First-principles data

Compound	Space group	Case	Method	Remark	Formation energy [eV/atom]
ordered Mo₀.₅W₀.₅FePt₂	P4/mmm	superlattice with 2/2 periodicity	HSE06	doubtful: it includes the strain energy of another functional's geometry	-0.40